r2SCAN+rVV10 run on ZrO2(101) (P4_2/nmc) on a WN(0001) (P-6m2) substrate (remark: it rests on a soft mode; an idealized interface; this method failed its lab check) finished: inverse interface capacitance with relaxed ions = -0.2 m²/F, added equivalent oxide thickness with relaxed ions = -0.1 Å
r2SCAN+rVV10 run on LaOF(100) (P4/nmm) on a ML MoSe2 substrate (remark: an idealized interface; this method failed its lab check) finished: inverse interface capacitance with relaxed ions = 6.3 m²/F, added equivalent oxide thickness with relaxed ions = 2.2 Å
r2SCAN+rVV10 run on BaZrO3(110) (Pm-3m) on a Ni(110) (Fm-3m) substrate (remark: it rests on a soft mode; an idealized interface; this method failed its lab check) finished: inverse interface capacitance with relaxed ions = 0.1 m²/F, added equivalent oxide thickness with relaxed ions = 0.0 Å
r2SCAN+rVV10 run on Pnma YScO3(100) on Fm-3m Ir(100) (remark: an idealized interface; this method failed its lab check) finished: inverse interface capacitance with relaxed ions = 0.2 m²/F, added equivalent oxide thickness with relaxed ions = 0.1 Å
r2SCAN+rVV10 run on MgAl2O4(110) (Fd-3m) on a Mo(110) (Im-3m) substrate (remark: an idealized interface; this method failed its lab check) finished: inverse interface capacitance with relaxed ions = -1.3 m²/F, added equivalent oxide thickness with relaxed ions = -0.5 Å
r2SCAN+rVV10 run on Pnma LaLuO3(100) on P-6m2 WN(10-12) (remark: an idealized interface; this method failed its lab check) finished: inverse interface capacitance with relaxed ions = -0.7 m²/F, added equivalent oxide thickness with relaxed ions = -0.3 Å
r2SCAN+rVV10 run on BaZrO3(100) (Pm-3m) on a RuO2(100) (P4_2/mnm) substrate (remark: it rests on a soft mode; an idealized interface; this method failed its lab check) finished: inverse interface capacitance with relaxed ions = 0.1 m²/F, added equivalent oxide thickness with relaxed ions = 0.0 Å
r2SCAN+rVV10 run on R3c LiTaO3(11-20) on Fm-3m TiN(100) (remark: it rests on a soft mode; an idealized interface; this method failed its lab check) finished: inverse interface capacitance with relaxed ions = 0.6 m²/F, added equivalent oxide thickness with relaxed ions = 0.2 Å
r2SCAN+rVV10 run on CaF2(110) (Fm-3m) on a MoN(10-10) (P6_3mc) substrate (remark: an idealized interface; this method failed its lab check) finished: inverse interface capacitance with relaxed ions = -2.3 m²/F, added equivalent oxide thickness with relaxed ions = -0.8 Å
r2SCAN+rVV10 run on ZrO2(110) (Pca2_1) on a Pt(111) (Fm-3m) substrate (remark: an idealized interface; this method failed its lab check) finished: inverse interface capacitance with relaxed ions = 0.5 m²/F, added equivalent oxide thickness with relaxed ions = 0.2 Å
r2SCAN+rVV10 run on LiTaO3(11-20) (R3c) on a Rh(110) (Fm-3m) substrate (remark: it rests on a soft mode; an idealized interface; this method failed its lab check) finished: inverse interface capacitance with relaxed ions = -0.4 m²/F, added equivalent oxide thickness with relaxed ions = -0.1 Å
r2SCAN+rVV10 run on Pm-3m LaAlO3(110), distorted by relaxation, on Fm-3m Rh(110) (remark: an idealized interface; this method failed its lab check) finished: inverse interface capacitance with relaxed ions = -0.4 m²/F, added equivalent oxide thickness with relaxed ions = -0.1 Å